Computed values

GFN1-xTB (tight binding) gives HfSi₇C₈ in R3m (remark: doubtful) an electron band mass of 3.62 m_0.
PET-MAD-S 1.6 (machine-learned potential) predicts that YAlSe3 in R-3c has a formation enthalpy of -1.39 eV/atom.